Simulation summary

r2SCAN meta-GGA gives neptunium boride (NpB2) in P6/mmm, hexagonal a density of 12.37 g/cm³, an energy above competing phases of -57 meV/atom, a cohesive energy of 6.13 eV/atom and a states at Fermi level of 0.59 per eV per atom. When NpB2 (P6/mmm) is measured, the density is 12.47 g/cm³ (hexagonal, theoretical density from lattice).

r2SCAN meta-GGA predicts that titanium hydride (Ti8H9) in Fm-3m, cubic has a density of 4.06 g/cm³, an energy above competing phases of 47 meV/atom, a cohesive energy of 3.84 eV/atom and a states at Fermi level of 0.49 per eV per atom.

r2SCAN+rVV10 gives Ba(OH)2·H2O in Cmc21, orthorhombic a density of 3.88 g/cm³, an energy above competing phases of 25 meV/atom and a cohesive energy of 4.15 eV/atom. Experimentally, Ba(OH)2(H2O) (phase not stated) has a density of 3.743 g/cm³ (powder, relative density).

r2SCAN+rVV10 gives Zn(NO3)2 in R-3, rhombohedral a density of 3.28 g/cm³, an energy above competing phases of 13 meV/atom and a cohesive energy of 3.78 eV/atom.

GGA-PBE predicts that rubidium tin oxide (Rb2Sn2O3) in I213, cubic has a density of 4.42 g/cm³, an energy above competing phases of -67 meV/atom and a cohesive energy of 3.88 eV/atom.

r2SCAN meta-GGA gives calcium indium phosphide (CaIn2P2) in P63/mmc, hexagonal a density of 4.44 g/cm³, an energy above competing phases of -69 meV/atom and a cohesive energy of 3.51 eV/atom.

r2SCAN+rVV10 predicts that SrHgBr4 in I41/a has a density of 5.28 g/cm³, an energy above competing phases of 22 meV/atom and a cohesive energy of 2.90 eV/atom.

r2SCAN meta-GGA predicts that vanadium gallium antimonide (V6GaSb) in Pm-3, cubic has a density of 7.29 g/cm³, a cohesive energy of 4.41 eV/atom and a states at Fermi level of 1.29 per eV per atom.

r2SCAN+U predicts that yttrium titanium fluoride (YTiF6) in Immm, orthorhombic has a density of 2.91 g/cm³ and an energy above competing phases of 56 meV/atom.

GGA-PBE predicts that Cs2Si2S5 in I-42m, tetragonal has a density of 2.67 g/cm³, an energy above competing phases of 8 meV/atom and a cohesive energy of 3.89 eV/atom.

r2SCAN+rVV10 predicts that Li3Fe5S8 in P-4 has a density of 3.02 g/cm³ and a cohesive energy of 4.20 eV/atom.

GGA-PBE gives double perovskite LiLa2IrO6 a density of 7.51 g/cm³, an energy above competing phases of -58 meV/atom, a cohesive energy of 5.96 eV/atom and a states at Fermi level of 0.45 per eV per atom.

r2SCAN+U gives nickel vanadium oxide (NiVO3) in P-1, triclinic a density of 5.32 g/cm³ and an energy above competing phases of 15 meV/atom.

r2SCAN meta-GGA predicts that beryllium chromium oxide (BeCrO4) in I-4, tetragonal has a density of 2.33 g/cm³ and a cohesive energy of 5.22 eV/atom.

r2SCAN meta-GGA gives titanium boride (TiB) in R-3m, rhombohedral a density of 4.40 g/cm³, an energy above competing phases of 94 meV/atom, a cohesive energy of 6.24 eV/atom and a states at Fermi level of 0.38 per eV per atom. Measurements on TiB (Pnma) find a density of 4.56 g/cm³ and a cohesive energy of 279 kcal/mol (298 K).

r2SCAN meta-GGA predicts that Ag5H2F12 in P21/c, monoclinic has a density of 5.27 g/cm³, an energy above competing phases of 12 meV/atom and a cohesive energy of 2.94 eV/atom.

r2SCAN+rVV10 predicts that calcium palladium arsenide (CaPd3As2) in P6/mmm, hexagonal has a density of 7.67 g/cm³, an energy above competing phases of 181 meV/atom, a cohesive energy of 4.21 eV/atom and a states at Fermi level of 0.57 per eV per atom.

r2SCAN+U predicts that barium titanium rhenium oxide (Ba2TiReO6) in Pmma, orthorhombic has a density of 7.75 g/cm³.

GGA-PBE predicts that lutetium cobalt boride (LuCoB2) in Pnma, orthorhombic has a density of 9.70 g/cm³, an energy above competing phases of 33 meV/atom, a cohesive energy of 6.01 eV/atom and a states at Fermi level of 0.27 per eV per atom.

r2SCAN meta-GGA predicts that TlIF6 in R-3m, rhombohedral has a density of 5.23 g/cm³, an energy above competing phases of 61 meV/atom and a cohesive energy of 2.79 eV/atom.

r2SCAN meta-GGA gives V3CP in Cmcm, orthorhombic a density of 5.81 g/cm³, an energy above competing phases of 11 meV/atom, a cohesive energy of 5.80 eV/atom and a states at Fermi level of 0.69 per eV per atom.

GGA-PBE gives CaB2O4 in Ama2, orthorhombic a density of 3.22 g/cm³, an energy above competing phases of 68 meV/atom and a cohesive energy of 6.49 eV/atom. Experiment gives CaB2O4 (calciborite, Pccn) a density of 2.878 g/cm³.

r2SCAN+U predicts that barium cobalt oxide (BaCo2O4) in Imm2, orthorhombic has a density of 4.81 g/cm³.

r2SCAN+rVV10 gives cesium aluminum chloride (Cs3AlCl6) in Fm-3m, cubic a density of 3.19 g/cm³, an energy above competing phases of 52 meV/atom and a cohesive energy of 3.57 eV/atom.

r2SCAN meta-GGA gives lithium cadmium germanide (Li2CdGe) in Fm-3m, cubic a density of 5.08 g/cm³, an energy above competing phases of 77 meV/atom, a cohesive energy of 2.28 eV/atom and a states at Fermi level of 0.32 per eV per atom.

LAK predicts that lithium calcium phosphide (LiCaP) in P-62m, hexagonal has a density of 2.22 g/cm³ and an energy above competing phases of 10 meV/atom.

r2SCAN+U gives iron oxide (FeO) in P42/mmc, tetragonal a density of 4.90 g/cm³. As measured, FeO (wüstite, NaCl type, Fm-3m) has a density of 5.7 g/cm³ (iron-deficient Fe1-xO).

r2SCAN+U gives tetragonal spinel CuMn2O4 a density of 5.34 g/cm³ and a states at Fermi level of 0.309 per eV per atom. In the lab, CuMn2O4 (Fd-3m) shows a density of 5270 kg/m³, or 5.27 g/cm³.

r2SCAN meta-GGA predicts that RbNiCrF6 in Imma has a density of 3.90 g/cm³, an energy above competing phases of -11 meV/atom and a cohesive energy of 4.43 eV/atom.

r2SCAN+rVV10 predicts that rubidium calcium chloride (RbCaCl3) in R-3c, rhombohedral has a density of 2.60 g/cm³, an energy above competing phases of 8 meV/atom and a cohesive energy of 4.03 eV/atom.

GGA-PBE predicts that Ba2CdBi2 in Ibam has a density of 6.56 g/cm³, an energy above competing phases of 15 meV/atom and a cohesive energy of 2.69 eV/atom.

rev-vdW-DF2 gives barium telluride (BaTe2) in I4/mcm, tetragonal a density of 5.67 g/cm³ and an energy above competing phases of 6 meV/atom.